{"formula": "chromium diphosphide", "sg": "C2/m, monoclinic", "case": "electrons in the conduction band", "xc": "HSE06 with spin–orbit coupling", "Seebeck coefficient at 900 K (doping 1e+18 per cm³) [μV/K]": 28, "Seebeck coefficient at 900 K (doping 1e+19 per cm³) [μV/K]": 28, "Seebeck coefficient at 900 K (doping 1e+20 per cm³) [μV/K]": 27, "Seebeck coefficient at 900 K (doping 1e+21 per cm³) [μV/K]": 7}